Computed values

r2SCAN+rVV10 gives the reaction HBr(g) → Br(surface) + 1/2 H2(g) on initially bare Si(111), with adatoms and rest atoms (2×2), after adsorbing 1.3 Br per nm² (1.53 nm² cell) (remark: this method missed its lab check on metals) a coverage-averaged reaction energy, 0 → this coverage of -1.90 eV.
RPBE//r2SCAN+rVV10 predicts that the reaction HCl(g) → Cl(surface) + 1/2 H2(g) on Cl-covered Ru(10-10) at a coverage of 6.5 Cl atoms/nm², starting from the clean surface (0.92 nm² surface cell) (remark: r2SCAN+rVV10 missed its lab check; r2SCAN+rVV10's magnetism here may be an artefact) has a coverage-averaged reaction energy, 0 → this coverage of -1.03 eV.
r2SCAN+rVV10 gives the reaction HI(g) → I(surface) + 1/2 H2(g) on initially bare Rh(111), after adsorbing 4.0 I per nm² (0.75 nm² cell) (remark: this method missed its lab check; r2SCAN+rVV10's magnetism here may be an artefact) a coverage-averaged reaction energy, 0 → this coverage of -2.43 eV.
HSE06//r2SCAN+rVV10 predicts that the reaction 1/2 Cl2(g) → Cl(surface) on restructured bare (0001) surface of β-Si<sub>3</sub>N<sub>4</sub> following adsorption of 2.7 chlorine atoms per square nanometer (1.50 nm² surface cell) (remark: not checked against measurements; a rebuilt layer, which a real surface needn't reach; its edge-sharing tetrahedra may be unusually reactive) has a coverage-averaged reaction energy, 0 → this coverage of -2.05 eV.
RPBE//r2SCAN+rVV10 predicts that the reaction 1/2 N2(g) → N(surface) on germanium (100) surface, initially bare with p(2×2) buckled dimers, with 9.4 × 10¹⁴ N atoms/cm² adsorbed (1.28 nm² surface cell) (remark: r2SCAN+rVV10 missed its lab check on metals; a rebuilt layer, which a real surface needn't reach) has a mean energy change of the reaction on going from 6.2 nm⁻² to this coverage of 0.45 eV.